Crystal  Space group  Case  Theory  Near-Fermi-level density of states (DOS, window half-width ≈ 0.2 eV) [states/eV per atom]  ⟨v_F⟩ [10⁵ m/s]  E_strained − E_unstrained [meV/atom]  Uniaxial stress (+ tensile, − compressive) [GPa]
ZnCuSr2  R3m  +1.2% strain applied along the [11-20] axis  r2SCAN  0.667  5.213  0.356  0.263